With DD-PBE0 on HSE06 geometries, we obtain for zinc on the silicon site (Zn_Si) in 4H-SiC (P63mc) (4H polytype, charge 0, spin 1, on the hexagonal site of Si, about Cs symmetry, nucleus: Si with 4 C at 1.87 to 1.90 Å, 1.87 Å from the atom with the most spin) (remark: the isotropic part lacks core polarization) a Fermi-contact hyperfine coupling a for silicon-29 of 9.67 MHz and an anisotropic ²⁹Si hyperfine constant b (A∥ = a + 2b) of -0.74 MHz. Calculations on an O atom (bonded to 1 In, 1 Ga and 2 Zn; 3.22 Å from the defect) at interstitial H (charge -1; as H on metal; nearest metals Zn at 1.7 Å, In at 1.8 Å, Zn at 2.6 Å, Ga at 3.2 Å and Zn at 3.2 Å) in amorphous InGaZnO_x (In/Ga/Zn molar ratio 1/1/4) with r²SCAN (remark: not checked against measurements; a learned potential made the glass; usually not the lowest form at this charge; without the cell's charged background, about 0.2 eV higher per unit of positive charge; with the core hole its sign may differ) yield an initial-state O 1s core-level binding energy shift relative to the O average in the defect-free film of 0.50 eV and an initial-state contribution to the O 1s binding energy shift, referenced to the same atom with no defect present of 0.13 eV. With DD-PBE0, we obtain for interstitial Cl in amorphous In-Ga-Zn oxide (In:Ga:Zn = 3:1:1) (at a site where it rests at charge -1 as a chloride ion, with Cl bonded to Ga at 2.35 Å, Ga at 2.68 Å, Fermi level at the conduction band minimum, against ½Cl2) (remark: a learned potential made the glass; not checked against measurements; one site in one model) a formation energy at charge -1 of -0.14 eV. Calculations on SF6 adsorbed on monolayer WSe2 (freestanding) (molecularly adsorbed at 0.66 per nm²) with ωB97M-V//r2SCAN+rVV10 (remark: not checked against measurements) yield an adsorption energy, defined as E(adsorbate/surface) − E(surface) − E(free adsorbate) of -0.24 eV. With HSE06 on r2SCAN+rVV10 geometries, we obtain for Gd-substituted polar orthorhombic ZrO2 with Gd on 6.25% of cation sites and 1.56% of the O sites vacant to compensate it (+1% biaxial strain relative to the polar phase's (001) plane, lowest-energy orientation for this phase, one Zr30Gd2O63 SQS cell) (remark: not checked against measurements; 4f levels left out) an E_HOMO − E_HOMO(polar Pca2_1 film), anion-aligned of -0.01 eV and a conduction-band-minimum shift from the polar Pca21 film's value, anion-aligned of 0.01 eV. Calculations on the nitrogen–nitrogen complex (N_O–N_O) in InGaZnO4 (P2/m) (Ga and Zn ordered in rows, charge +3, spin 1/2, on the O site with 2 Ga and 2 Zn at a mean 1.99 Å and the O site with 1 Ga and 3 In at a mean 2.15 Å, about Cs symmetry, nucleus: O with 2 Ga at 1.83 to 1.89 Å and 2 Zn at 2.12 to 2.13 Å, 4.02 Å from the atom with the most spin) with HSE yield a p-orbital spin population in the atom's PAW sphere of 0.013 electrons. With harmonic transition-state theory on optB88-vdW//rev-vdW-DF2, we obtain for the step in which adsorbed CH3C and adsorbed O react to give adsorbed CH2C and adsorbed OH on Mo(110) (remark: the same calculation in rev-vdW-DF2 missed its lab check on barriers) a log10 k_fwd (s⁻¹ per site, unit coverages) at 200 °C of -4.2, a log10 k_fwd (s⁻¹ per site, unit coverages) at 300 °C of -1.3, a log10 k_fwd (s⁻¹ per site, unit coverages) at 400 °C of 0.7 and a lg(k_rev/s⁻¹) at 300 °C, site-normalised, unit coverages of 8.1. With HSE, we obtain for the Ru_W-V_S defect pair in a free-standing 2H-WS2 monolayer (remark: a hybrid suits the metal reservoir poorly; not checked against measurements) a formation energy when neutral (from hcp Ru, bcc W and α-S) of 4.12 eV.